We ran r²SCAN on SrPd2Ge [P63/mmc] and found that its net magnetic moment μ is 0.00 μB per atom.
When Na2Re3O9 [P-3m1, No. 164] is calculated with r²SCAN, the net magnetic moment μ is 0.00 μB per atom.
We ran r²SCAN+rVV10 on YNi2Al3 [P6/mmm, No. 191] and found that its net magnetic moment μ is 0.00 μB per atom.
When Hf2BBi [R-3m, No. 166] is calculated with r²SCAN+rVV10, the net magnetic moment μ is 0.00 μB per atom.
We ran r²SCAN on LiNiH3 [Cmmm, No. 65] and found that its net magnetic moment μ is 0.00 μB per atom.
We ran GGA-PBEsol on AcTh2 [I4/mmm, No. 139] and found that its net magnetic moment μ is 0.00 μB per atom.
When antiperovskite Ca3SnO [Pm-3m, No. 221] is calculated with r²SCAN+rVV10, the net magnetic moment μ is 0.00 μB per atom.
When TlTaS3 [Pnma, No. 62] is calculated with vdW-DF3-opt2, the net magnetic moment μ is 0.00 μB per atom.
When LiCuTeBr6 [R3, No. 146] is calculated with r²SCAN+D4, the net magnetic moment μ is 0.00 μB per atom.
We ran r²SCAN on LiCa4(BO3)3 [Cc] and found that its net magnetic moment μ is 0.00 μB per atom.
We ran HSE06+D3 on ordered Hf0.5Zr0.5S3 [Pm, No. 6] and found that its net magnetic moment μ is 0.00 μB per atom.
We ran r²SCAN on YSn3As4 [I4/mmm, No. 139] and found that its net magnetic moment μ is 0.00 μB per atom.
We ran r²SCAN on NaZnSi [P4/nmm, No. 129] and found that its net magnetic moment μ is 0.00 μB per atom.
We ran r²SCAN+rVV10 on Hg3SnF6 [R-3, No. 148] and found that its net magnetic moment μ is 0.00 μB per atom.
When ordered Hf0.5Zr0.5O2 [Pc, No. 7] is calculated with r²SCAN, the net magnetic moment μ is 0.00 μB per atom.
When SnGeF4 [P2/c] is calculated with optB86b-vdW, the net magnetic moment μ is 0.00 μB per atom.
When Cs2TlYCl6 [Fm-3m, No. 225] is calculated with r²SCAN+rVV10, the net magnetic moment μ is 0.00 μB per atom.
When Tl2InTaS4 [I-42m, No. 121] is calculated with r²SCAN+rVV10, the net magnetic moment μ is 0.00 μB per atom.
We ran HSE on LiBaCl3 [P4/mbm, No. 127] and found that its net magnetic moment μ is 0.00 μB per atom.
When ScO(OH) [P63mc, No. 186] is calculated with r²SCAN+rVV10, the net magnetic moment μ is 0.00 μB per atom.
When Li2PtSn [F-43m, No. 216] is calculated with GGA-PBE, the net magnetic moment μ is 0.00 μB per atom.
We ran r²SCAN on KBa2 [P63/mmc, No. 194] and found that its net magnetic moment μ is 0.04 μB per atom.
When Ag3GaBr4 [Pm-3m, No. 221] is calculated with r²SCAN+rVV10, the net magnetic moment μ is 0.00 μB per atom.
When SrICl3 [R3m, No. 160] is calculated with r²SCAN+rVV10, the net magnetic moment μ is 0.00 μB per atom.
We ran r²SCAN+rVV10 on AgO [Cccm, No. 66] and found that its net magnetic moment μ is 0.00 μB per atom.
When Ge5Sb2Se8 [Cm, No. 8] is calculated with rev-vdW-DF2, the net magnetic moment μ is 0.00 μB per atom.
When AcRuH3 [Pm-3m, No. 221] is calculated with GGA-PBEsol, the net magnetic moment μ is 0.00 μB per atom.
When Li4Y3Ge4 [Immm, No. 71] is calculated with r²SCAN, the net magnetic moment μ is 0.00 μB per atom.
When CsNbMoN4 [P31c, No. 159] is calculated with r²SCAN, the net magnetic moment μ is 0.00 μB per atom.
When CaGaSiN3 [Cc, No. 9] is calculated with GGA-PBE, the net magnetic moment μ is 0.00 μB per atom.
We ran r²SCAN on LaRu6Pd2Ga8 [I4/mmm, No. 139] and found that its net magnetic moment μ is 0.00 μB per atom.
We ran r²SCAN+rVV10 on LaOI [P4/nmm, No. 129] and found that its net magnetic moment μ is 0.00 μB per atom.